With GGA-PBEsol, we obtain for the ordered CoGe0.5Si0.5 (100) surface (P21, #4) (d_slab = 8.9 Å) a surface energy γ of 1.76 J m-2.

As measured, Fe (phase not stated) has a mean surface energy of 2.1 J/m² (generally measured just below melting point). Calculations on a (111)-oriented surface of iron (Fe) (Fm-3m, #225) (d_slab = 9.8 Å) with EAM (force field) yield a surface energy γ of 1.25 J m-2.

Calculations on the Li2MgZrO4 (100) surface (I-4m2, #119) (d_slab = 10.5 Å) with optB86b-vdW (remark: doubtful: it includes the strain energy of another functional's geometry) yield a surface energy γ of 1.13 J m-2.

Calculations on the Heusler Ni2MnSn (110) surface (Fm-3m, #225) (d_slab = 4.2 Å) with GGA-PBE (remark: doubtful: it includes the strain energy of another functional's geometry) yield a surface energy γ of 1.37 J m-2.